Simulation summary

crystal	case	functional	remark	ΔE (separated reactants → intermediate with by-product still attached) [eV]
methylated amorphous SiO2 with 2.8 Si-CH3/nm² and 1.4 OH/nm² (model of SiOCH)	reaction [C2H3O2]* + Ru(dmpd)2 → dmpd* + [C2H3O2]Ru(dmpd) (Ru(dmpd)2 = bis(2,4-dimethylpentadienyl)ruthenium) at a full inhibitor layer of acetic acid (bound by AcOH + OH* → C2H3O2* + H2O; 0.7 per nm²), 1.45 nm² cell	rev-vdW-DF2//r2SCAN+rVV10	not checked against measurements; one patch of a glass that a learned potential made; the by-product is still bonded; the slab may have a lower form	1.09